crystal; symmetry; functional; result; expt.
polar orthorhombic hafnium(IV) oxide; No. 29; GGA-PBE; calculated band-gap energy 4.5 eV; HfO2 (phase not stated): band gap = 5.65 eV (indirect)
Na4AuCuP2; No. 12; PBE+D3(BJ); harmonic mean of the directional hole effective masses 0.423 m_e; -